DFT results

crystal & space group & functional & result \\
\hline
Cr1 Cs2 F6 Li1 & P-3m1, trigonal & GGA-PBEsol & G_Hill 10.81 GPa; VRH Young's modulus 28.65 GPa; elastic stiffness c11 47.06 GPa; elastic stiffness c12 20.72 GPa; elastic stiffness c13 8.99 GPa; elastic stiffness c33 75.88 GPa \\
K1 N2 V1 & Fd-3m, cubic & GGA-PBEsol & G_Hill 31.00 GPa; VRH Young's modulus 84.99 GPa; elastic stiffness c11 132.7 GPa; elastic stiffness c12 97.98 GPa; elastic stiffness c44 45.72 GPa \\
Au3 Cu1 & P63/mmc, hexagonal & EAM (force field) & G_Hill 16.07 GPa; VRH Young's modulus 46.92 GPa; relative total energy (Pm-3m phase taken as zero) 1.24 meV atom⁻¹; Poisson's ratio from the Hill-averaged bulk and shear moduli 0.460; longitudinal sound velocity vl (polycrystalline) 3.480 km s⁻¹; S-wave velocity of the polycrystalline material 0.950 km s⁻¹ \\
cubic double perovskite Ba2CdOsO6 & - & MACE-MPA-0 (machine-learned potential) & G_Hill 45.89 GPa; VRH Young's modulus 121.3 GPa; elastic stiffness c11 180.2 GPa; elastic stiffness c12 80.40 GPa; elastic stiffness c44 43.40 GPa; Poisson's ratio from the Hill-averaged bulk and shear moduli 0.322 \\